* orthorhombic hafnium oxide [Pbcn]: DFT-r2SCAN bulk modulus 191 GPa [experiment: HfO2 (PbCl2 type, Pnma): bulk modulus 340 GPa]